{"compound": "Y4Ir3Au", "space_group": "P4/mmm, tetragonal", "method": "PET-OMat-S (machine-learned potential)", "remark": "without LO-TO splitting", "highest-frequency Γ mode without LO–TO splitting [cm^-1]": 221}
{"compound": "Pb2GeTe3", "space_group": "Immm, orthorhombic", "method": "PET-MAD-S 1.6 (machine-learned potential)", "remark": "without LO-TO splitting", "highest-frequency Γ mode without LO–TO splitting [cm^-1]": 110}
{"compound": "CoNi3TaGe", "space_group": "P3m1, trigonal", "method": "MACE-MPA-0 (machine-learned potential)", "remark": "without LO-TO splitting", "highest-frequency Γ mode without LO–TO splitting [cm^-1]": 286}
{"compound": "Ti5Al3", "space_group": "I4/mcm, tetragonal", "method": "PET-OMat-S (machine-learned potential)", "remark": "without LO-TO splitting", "highest-frequency Γ mode without LO–TO splitting [cm^-1]": 488}
{"compound": "Y4SnN5", "space_group": "I4/m, tetragonal", "method": "PET-MAD-S 1.6 (machine-learned potential)", "remark": "without LO-TO splitting", "highest-frequency Γ mode without LO–TO splitting [cm^-1]": 476}
{"compound": "Tl3MnCl5", "space_group": "I4/mcm, tetragonal", "method": "PET-OMat-S (machine-learned potential)", "remark": "without LO-TO splitting", "highest-frequency Γ mode without LO–TO splitting [cm^-1]": 283}
{"compound": "Ba2ScTaO6", "space_group": "P4/mmm", "method": "DFT-PBEsol", "remark": "without LO-TO splitting", "highest-frequency Γ mode without LO–TO splitting [cm^-1]": 751}
{"compound": "Zr12AlSi5C6", "space_group": "P-62m, hexagonal", "method": "PET-OMAD-S (machine-learned potential)", "remark": "without LO-TO splitting", "highest-frequency Γ mode without LO–TO splitting [cm^-1]": 601}
{"compound": "K2CdGeO4", "space_group": "I-4, tetragonal", "method": "DFT-r2SCAN", "remark": "without LO-TO splitting", "highest-frequency Γ mode without LO–TO splitting [cm^-1]": 745}
{"compound": "BaHgAsF", "space_group": "P4/nmm, tetragonal", "method": "DFT-PBEsol", "remark": "without LO-TO splitting", "highest-frequency Γ mode without LO–TO splitting [cm^-1]": 237}
{"compound": "C22H2F10O2Se3", "space_group": "P-1", "method": "SevenNet-l3i5+D3(BJ) (machine-learned potential)", "remark": "without LO-TO splitting", "highest-frequency Γ mode without LO–TO splitting [cm^-1]": 3168}
{"compound": "CuAg5", "space_group": "Cmmm, orthorhombic", "method": "PET-OMat-S (machine-learned potential)", "remark": "without LO-TO splitting", "highest-frequency Γ mode without LO–TO splitting [cm^-1]": 165}
{"compound": "Ta2NbN3", "space_group": "P-6, hexagonal", "method": "PET-OMat-S (machine-learned potential)", "remark": "without LO-TO splitting", "highest-frequency Γ mode without LO–TO splitting [cm^-1]": 650}
{"compound": "Au2Cu3NiSn2", "space_group": "Amm2", "method": "MACE-MPA-0 (machine-learned potential)", "remark": "without LO-TO splitting", "highest-frequency Γ mode without LO–TO splitting [cm^-1]": 177}
{"compound": "Sr2ScNbO6", "space_group": "Fm-3m, cubic", "method": "DFT-PBEsol", "remark": "without LO-TO splitting", "highest-frequency Γ mode without LO–TO splitting [cm^-1]": 853}
{"compound": "HfTiNbGe", "space_group": "P4mm, tetragonal", "method": "PET-MAD-S 1.6 (machine-learned potential)", "remark": "without LO-TO splitting", "highest-frequency Γ mode without LO–TO splitting [cm^-1]": 256}